DFT results

With rMGGAC, we obtain for KFeO6I [P312] (at 5 GPa) a total magnetic moment per atom of 0.22 μB/atom.

Calculations on Sc2MnNi3 [Cmmm] (-0.8% axial strain in the [001] direction) with r²SCAN yield a total magnetic moment per atom of 0.74 μB/atom.

Calculations on VTe3 [P2_1/m] with rev-vdW-DF2 yield a total magnetic moment per atom of 0.12 μB/atom.

Calculations on Hf3FeRh2 [P4/mmm] (-1.2% biaxial strain in the (001) plane) with GGA-PBEsol (remark: doubtful) yield a total magnetic moment per atom of 0.02 μB/atom.

Calculations on FeCoSi [Pnma] with r²SCAN yield a total magnetic moment per atom of 1.14 μB/atom.

Calculations on Fe4Co3Ni [I4/mmm] (at the lattice parameters of Fe4Ir3Ni) with r²SCAN yield a total magnetic moment per atom of 2.19 μB/atom.

Calculations on FeCo3Ni12 [P4/mmm] with GGA-PBEsol yield a total magnetic moment per atom of 0.96 μB/atom.

Calculations on CoNi2Cd [P4/mmm] with GGA-PBEsol yield a total magnetic moment per atom of 0.66 μB/atom.

With rSCAN, we obtain for Ni2In-type MnFeGe [P63/mmc] a total magnetic moment per atom of 1.94 μB/atom.

With r2SCAN+SOC, we obtain for PuFe2Si2 [I4/mmm] (remark: not the ground state) a total magnetic moment per atom of 0.22 μB/atom.

Calculations on NiCr2TiO6 [R3] with PBEsol+U yield a total magnetic moment per atom of 0.40 μB/atom.

Calculations on RbCo3O6 [C2/m] with GGA-PBEsol yield a total magnetic moment per atom of 0.20 μB/atom.

Calculations on PuIn2 [Cmmm] (+1.5% biaxial strain in the (100) plane) with TASK (remark: not the ground state) yield a total magnetic moment per atom of 0.00 μB/atom.

Calculations on ScCr2AlO6 [R3] with PBEsol+U yield a total magnetic moment per atom of 0.60 μB/atom.

Calculations on MnTe2 [P6_3mc] (at the lattice parameters of TiTe2) with HSE yield a total magnetic moment per atom of 1.04 μB/atom.

Calculations on TaWIr3Co3 [Amm2] (at a pressure of 20 GPa) with HSE yield a total magnetic moment per atom of 0.40 μB/atom.

Calculations on CuMn2Se4 [Fd-3m] (tetrahedral magnetic structure) with HSE yield a total magnetic moment per atom of 0.00 μB/atom.

With GGA-PBEsol, we obtain for SmScSi [I4/mmm] (-2.4% biaxial strain in the (100) plane) a total magnetic moment per atom of 2.02 μB/atom.

Calculations on NbFe4Rh [F-43m] (parallel (FM) spin order) with PBEsol+SOC yield a total magnetic moment per atom of 1.04 μB/atom.

Calculations on MnFe2CoNi [Fmm2] (-1% axial strain in the [010] direction) with HSE12s yield a total magnetic moment per atom of 2.49 μB/atom.

Calculations on Mo3Fe [Pm-3n] (at the lattice parameters of V3Fe) with AM05 yield a total magnetic moment per atom of 0.10 μB/atom.

With GGA-PBEsol, we obtain for Co2Pt2Ni3 [R3m] a total magnetic moment per atom of 0.87 μB/atom.

With r²SCAN, we obtain for MoO2 [Fm-3m] a total magnetic moment per atom of 0.67 μB/atom.

Calculations on MnPt6In [P4/mmm] (+3.6% shear deformation between [110] and [001]) with WC yield a total magnetic moment per atom of 0.51 μB/atom.